Simulation summary

low quartz (SiO₂), phosphorus–tin defect pair (PSi–SnSi), q = +1, point group C1 / PBEsol at r2SCAN's lattice / average P–O bond length over 4 bonds to the defect P 1.544 Å